DFT results

Within evGW0@PBEsol, YSeH (P-6m2, hexagonal) is found to have an onset of strong absorption (10 per μm) of 4.104 eV, a reflectance at 589 nm of 22.10 %, a refractive index at 589 nm of 2.774, an extinction coefficient at 589 nm of 0.000, a refractive index at 193 nm of 2.828 and an extinction coefficient at 193 nm of 2.387.
Within HSE03, Zr2MnIr2NiAl2 (P-4m2, tetragonal) is found to have a density of states within about 0.2 eV of the Fermi level of 0.302 states/eV per atom.